{"formula": "solid Os(C11H16)(acac)2 (C11H16 has SMILES CC1=CCC2CC1CC=C2C)", "case": "molecular crystal, space group C2/c, 4 formula units per primitive cell, hypothetical packing copied from the Ru analogue", "xc": "rev-vdW-DF2", "average Os–O bond length [Å]": 2.082, "average Os–C bond length [Å]": 2.183, "closest approach of carbon and hydrogen atoms in different molecules [Å]": 2.71, "min. intermol. H-H dist. [Å]": 2.14, "min. intermol. C-C dist. [Å]": 3.46}